GGA-PBEsol run on LaAu₃SiAl in No. 10, -1.5% uniaxial strain parallel to [100] finished: density of electronic states g(E) within roughly 0.2 eV on either side of the Fermi level = 0.361 states/eV per atom, strain energy E_s = 1.879 meV/atom, uniaxial tensile stress (negative in compression) = -2.052 GPa
GGA-PBE run on PdCoF₄ in No. 65 (remark: doubtful: the run may have ended in a false, metastable or unconverged electronic or spin state) finished: ΔE_f = -1.39 eV atom⁻¹
GGA-PBE run on SnHfCa₂O₆ in No. 87 finished: volume per atom = 13.1 Å³/atom
BLYP run on SnGe₇Si₄ in No. 156, +1% (0001) biaxial strain finished: volume per atom = 25.6 Å³/atom